stibnite antimony trisulfide (Pnma, #62), tungsten substitutional on antimony (WSb), on the 4c site with 5 S neighbours at a mean 2.70 Å, with the pure elements as reservoirs
functional: r²SCAN+rVV10 with HSE06 band edges
remark: not checked against measurements
formation energy with the Fermi level at midgap: 0.48 eV
defect charge state q (E_F at midgap): 2 e

PZT 50/50 (R3m, #160), palladium substitutional on titanium (PdTi), with the pure elements as reservoirs
functional: HSE06
remark: a hybrid suits this metal reservoir poorly; not checked against measurements
formation energy with the Fermi level at midgap: 8.93 eV
defect charge state q (E_F at midgap): -2 e
formation energy at the VBM for charge state 0: 9.21 eV
formation energy at the VBM for charge state -1: 10.98 eV
formation energy at the VBM for charge state -2: 12.85 eV
formation energy at the VBM for charge state -4: 17.73 eV

galena (PbS) (Fm-3m), interstitial Cu, with the pure elements as reservoirs
functional: HSE06
remark: a lower state may be missing; not checked against measurements
formation energy with the Fermi level at midgap: 0.80 eV
defect charge state q (E_F at midgap): 1 e
formation energy at the VBM for charge state +1: 0.39 eV

MgZnO2 (Pmc21, #26), lanthanum substitutional on zinc (LaZn), an ordered alloy, with the pure elements as reservoirs
functional: HSE06
remark: a hybrid suits this metal reservoir poorly; not checked against measurements
formation energy with the Fermi level at midgap: -3.68 eV
defect charge state q (E_F at midgap): 1 e
formation energy at the VBM for charge state +1: -5.62 eV

Al8SbAs7 (F-43m, #216), bromine substitutional on antimony (BrSb), an ordered alloy, with the pure elements as reservoirs
functional: r²SCAN with HSE06 band edges
remark: not checked against measurements
formation energy with the Fermi level at midgap: 0.24 eV
defect charge state q (E_F at midgap): 2 e

Al7BN8 (Cm, #8), niobium substitutional on boron (NbB), an ordered alloy, with the pure elements as reservoirs
functional: HSE06
remark: a hybrid suits this metal reservoir poorly; not checked against measurements
formation energy with the Fermi level at midgap: -0.09 eV
defect charge state q (E_F at midgap): 1 e
formation energy at the VBM for charge state +2: -5.01 eV
formation energy at the VBM for charge state +1: -2.61 eV
formation energy at the VBM for charge state 0: 0.47 eV
formation energy at the VBM for charge state -1: 5.04 eV

rhombohedral indium monoselenide, interstitial lithium atom (Li_i), with the pure elements as reservoirs
functional: r²SCAN+rVV10 with HSE06 band edges
remark: a lower state may be missing; not checked against measurements
formation energy with the Fermi level at midgap: -1.40 eV
defect charge state q (E_F at midgap): 1 e

GaAl3P4 (P-43m, #215), potassium substitutional on gallium (KGa), an ordered alloy, with the pure elements as reservoirs
functional: HSE06
remark: not checked against measurements
formation energy with the Fermi level at midgap: 4.37 eV
defect charge state q (E_F at midgap): -1 e
formation energy at the VBM for charge state +1: 4.02 eV
formation energy at the VBM for charge state 0: 4.57 eV
formation energy at the VBM for charge state -1: 5.52 eV
formation energy at the VBM for charge state -2: 6.86 eV

Ge4Se3S (P-1, #2), interstitial molybdenum atom (Mo_i), an ordered alloy, with the pure elements as reservoirs
functional: HSE06
remark: a lower state may be missing; a hybrid suits this metal reservoir poorly; not checked against measurements
formation energy with the Fermi level at midgap: 2.23 eV
defect charge state q (E_F at midgap): 0.00 e
formation energy at the VBM for charge state +3: 0.41 eV
formation energy at the VBM for charge state +2: 0.95 eV
formation energy at the VBM for charge state 0: 2.23 eV
formation energy at the VBM for charge state -2: 4.48 eV

InAl3P4 (P-43m, #215), rhenium substitutional on aluminum (ReAl), an ordered alloy, in the growth that favours it most, with chemical potentials relative to the elements of -0.13 eV for Re and -0.83 eV for Al
functional: r²SCAN with HSE06 band edges
remark: not checked against measurements
formation energy with the Fermi level at midgap: 2.68 eV

MgZn3Se4 (P-43m), Au on Zn's site, an ordered alloy, with the pure elements as reservoirs
functional: r²SCAN with HSE06 band edges
remark: not checked against measurements
formation energy with the Fermi level at midgap: 2.43 eV
defect charge state q (E_F at midgap): -1 e

alpha-SnO (P4/nmm), Ce on Sn's site, with the pure elements as reservoirs
functional: rev-vdW-DF2 with HSE06 band edges
remark: an unsure finite-size correction; not checked against measurements
formation energy with the Fermi level at midgap: -2.80 eV
defect charge state q (E_F at midgap): 1 e

BiSbTe3 (P2/m, #10), interstitial silicon atom (Si_i), an ordered alloy, with the pure elements as reservoirs
functional: rev-vdW-DF2 with HSE06 band edges
remark: an unsure finite-size correction; a lower state may be missing; not checked against measurements
formation energy with the Fermi level at midgap: 1.47 eV
defect charge state q (E_F at midgap): 2 e

orthorhombic Sb2Se3 (Pnma), Ge on Se's site, on the 4c site with 3 Sb neighbours at a mean 2.87 Å, with the pure elements as reservoirs
functional: rev-vdW-DF2 with HSE06 band edges
remark: not checked against measurements
formation energy with the Fermi level at midgap: 1.37 eV
defect charge state q (E_F at midgap): 0.00 e

ZrSiO4 (I41/amd), Ta on Si's site, with the pure elements as reservoirs
functional: HSE06
remark: a hybrid suits this metal reservoir poorly; not checked against measurements
formation energy with the Fermi level at midgap: 1.54 eV
defect charge state q (E_F at midgap): 1 e
formation energy at the VBM for charge state +1: -1.69 eV
formation energy at the VBM for charge state 0: 3.52 eV
formation energy at the VBM for charge state -2: 15.46 eV
formation energy at the VBM for charge state -3: 21.54 eV

cubic zinc sulfide, interstitial sodium atom (Na_i), with the pure elements as reservoirs
functional: r²SCAN with HSE06 band edges
remark: a lower state may be missing; not checked against measurements
formation energy with the Fermi level at midgap: 0.31 eV
defect charge state q (E_F at midgap): 1 e